Calculated properties

Formula, Space group, Method, Remark, Mean electron effective mass [m_e]
In2Ga4PSb5, P3m1, DFT-HSE06, doubtful: the gap is so narrow that the bands may be inverted, 0.05
YTlGeI6, P312, mBEEF, -, 0.88
RbIrSe2, R-3m, WC, -, 0.28
ordered Cd0.6Zn0.4Se0.4Te0.6, Imm2, HLE16, -, 0.15
NaNiCl3, R-3, DFT-r2SCAN, doubtful, 5.03
Ga2Al4PNAs4, Cm, DFT-r2SCAN, -, 0.14
BaAl2Ge2O8, P-3, DFT-HSE06, -, 0.44
K2ZrBr5I, I4mm, TASK, doubtful, 2.37
KNaLiVS4, I-4, MVS, -, 1.65
Li2ScGaSe4, I-4, DFT-HSE06, -, 0.68
Mg4ZnCdSe6, P1, PBEsol+D3, -, 0.15
BaMg3S4, P63/mmc, BEEF-vdW, -, 1.08